{"formula": "WVSi4(010) slab", "sg": "Cmmm", "case": "3.9 Å thin film", "xc": "DFT (r2SCAN)", "work function [eV]": 4.43}